{"compound": "Li3BaFeN3", "space_group": "R-3", "method": "r2SCAN shifted to the HSE06 gap", "calculated onset above band gap [eV]": 0.02, "onset of direct absorption at 10 per μm [eV]": 2.83, "direct absorption at 589 nm [per μm]": 0.00, "efficiency of an ideal solar cell 0.5 μm thick by direct absorption [%]": 12.8}
{"compound": "CsRbCoI4", "space_group": "P2_1/m", "method": "r2SCAN+U+rVV10", "field gradient Vzz (Cs) [×10²¹ V/m²]": 2.27, "field gradient's asymmetry (Cs)": 0.42, "quadrupole coupling size (Cs) [MHz]": 0.188, "highest NQR line (Cs) [MHz]": 0.040, "field gradient Vzz (Rb) [×10²¹ V/m²]": -2.02, "field gradient's asymmetry (Rb)": 0.97}
{"compound": "AgC2S2O6F6", "space_group": "P-1", "method": "r2SCAN+rVV10", "elastic constant (C45) [GPa]": 2.1, "elastic constant (C46) [GPa]": -2.1, "elastic constant (C56) [GPa]": -0.8}
{"compound": "ordered V3W1.5Mo0.5", "space_group": "P2_1/m", "method": "r²SCAN", "states at the Fermi level per eV per atom of its element (V 3d)": 0.90, "states at the Fermi level per eV per atom of its element (W 5d)": 0.51, "states at the Fermi level per eV per atom of its element (Mo 4d)": 0.43}
{"compound": "CaMg2In9", "space_group": "P4/mmm", "method": "r²SCAN", "shear modulus [GPa]": 12.7, "Young's modulus [GPa]": 34.7, "Poisson ratio": 0.37, "density [g/cm³]": 6.27, "hydrostatic bulk modulus [GPa]": 44.1, "universal anisotropy index": 0.04}
{"compound": "NiTiF6", "space_group": "R-3", "method": "r2SCAN+U", "mean Bader charge (Ni) [e]": 1.56, "mean Bader charge (Ti) [e]": 2.61, "mean Bader charge (F) [e]": -0.70}
{"compound": "NiRh4Ge2", "space_group": "R-3m", "method": "r²SCAN", "electrons per atom (filled shells, Ni 3d)": 8.7, "band centre from the Fermi level (filled shells, Ni 3d) [eV]": -2.33, "electrons per atom (filled shells, Rh 4d)": 8.4, "band centre from the Fermi level (filled shells, Rh 4d) [eV]": -2.68, "electrons per atom (filled shells, Ge 4s)": 1.4, "band centre from the Fermi level (filled shells, Ge 4s) [eV]": -9.63}
{"compound": "LiTlNd2Mo4O16", "space_group": "C2/c", "method": "r²SCAN", "hole mass (along a) [m_e]": 1.8, "hole mass (along b) [m_e]": 5.5}
{"compound": "Cs2PbPuSe4", "space_group": "P2/m", "method": "r2SCAN+rVV10", "nearest neighbours (Pu–Se) [Å]": 2.81, "nearest neighbours (Pb–Se) [Å]": 3.06, "nearest neighbours (Cs–Se) [Å]": 3.51}
{"compound": "Ni(O2)2(SO4)2", "space_group": "P-1", "method": "r2SCAN+rVV10", "calculated band gap [eV]": 0.0}
{"compound": "Na2PuAgSb2", "space_group": "Pmc2_1", "method": "r2SCAN+rVV10", "magnetic moment [μB per atom]": 0.0}
{"compound": "Pd(O2)F2", "space_group": "P-1", "method": "r2SCAN+rVV10", "electron mass (at 16° from the normal to the ac plane) [m_e]": 1.8, "electron mass (at 16° from [1−1−1]) [m_e]": 3.0, "electron mass (at 24° from a) [m_e]": 4.6}
{"compound": "FeCoAlSi", "space_group": "F-43m", "method": "r²SCAN", "remark": "metallic, and in good metals electrons carry most of the heat", "bulk over shear modulus": 1.57, "longitudinal sound speed [km/s]": 7.76, "transverse sound speed [km/s]": 4.56, "mean sound speed [km/s]": 5.05, "Debye temperature [K]": 683, "minimum lattice thermal conductivity [W/(m K)]": 1.9}
{"compound": "Na2ScSbS4", "space_group": "Imma", "method": "r2SCAN shifted to the HSE06 gap", "refractive index at 589 nm (along a)": 2.98, "refractive index at 589 nm (along b)": 3.06, "refractive index at 589 nm (along c)": 3.06}
{"compound": "Sr2SI2", "space_group": "R-3m", "method": "r2SCAN+rVV10", "electron mass (in the ab plane) [m_e]": 0.54, "electron mass (along c) [m_e]": 45}
{"compound": "La2(C3H2O6)3·6H2O", "space_group": "R32", "method": "r2SCAN+rVV10 shifted to the HSE06 gap", "refractive index at 589 nm (across c)": 1.57, "refractive index at 589 nm (along c)": 1.53}
{"compound": "Hg2TcBr8", "space_group": "C2/m", "method": "r2SCAN+rVV10", "electron effective mass [electron masses]": 17.00}
{"compound": "BaLaAu", "space_group": "Cmcm", "method": "r²SCAN", "electrons per atom (filled shells, Ba 5p)": 6.0, "band centre from the Fermi level (filled shells, Ba 5p) [eV]": -14.18, "electrons per atom (filled shells, La 5d)": 2.5, "band centre from the Fermi level (filled shells, La 5d) [eV]": -0.99, "electrons per atom (filled shells, La 4f)": 0.1, "band centre from the Fermi level (filled shells, La 4f) [eV]": -1.37}
{"compound": "Au2SCl2", "space_group": "P-1", "method": "r2SCAN+rVV10", "shear modulus [GPa]": 9.7, "Young's modulus [GPa]": 26.3, "Poisson ratio": 0.36, "density [g/cm³]": 7.43, "hydrostatic bulk modulus [GPa]": 28.3, "universal anisotropy index": 4.0}
{"compound": "Ba3Lu2MoO9", "space_group": "P-3m1", "method": "r2SCAN + SOC", "valence spin splitting [meV]": 0.00, "valence spin splitting coefficient α [eV Å]": 0.00, "conduction spin splitting [meV]": 0.00, "conduction spin splitting coefficient α [eV Å]": 0.00}
{"compound": "CrTi4S8", "space_group": "C2/m", "method": "HSE", "calculated band gap [eV]": 0.0}
{"compound": "V12FeSi3", "space_group": "Pmmm", "method": "r²SCAN", "plasma frequency [eV]": 2.33, "rms Fermi velocity [×10⁵ m/s]": 1.74, "resistivity times mean free path [×10⁻¹⁶ Ω m²]": 17.3, "lowest plasma frequency [eV]": 2.30, "highest plasma frequency [eV]": 2.40, "resistivity times mean free path along best axis [×10⁻¹⁶ Ω m²]": 16.2}
{"compound": "Sr2GdCu2NbO8", "space_group": "I4/mcm", "method": "r2SCAN+U", "volume [Å³ per atom]": 12}
{"compound": "V3Fe", "space_group": "Fm-3m", "method": "r²SCAN", "Curie temperature [K]": 649, "mean field temperature [K]": 928, "Curie Weiss temperature [K]": -2830, "magnon bandwidth [meV]": 466}